We ran GGA-PBE on the (10-10) surface of NiCu2Al3 (P-3m1) (10.7 Å film) and found that its workfunction is 4.51 eV.
We ran GGA-PBEsol on the MoSi2-type Hf2Cu (100) surface (I4/mmm, no. 139) (film thickness 4.7 Å) and found that its workfunction is 3.67 eV.